Calculated properties

When TaFePt₂ [I4/mmm] (magnetic ordering: UUD) is calculated with TM, the density of states N(E) averaged over approximately EF ± 0.4 eV is 0.544 states/eV per atom, the spin polarization near EF is -14.62 %, the largest atomic spin magnetic moment is 2.284 μ_B and the energy referenced to the calculation started from parallel spins is 65.88 meV per Fe atom.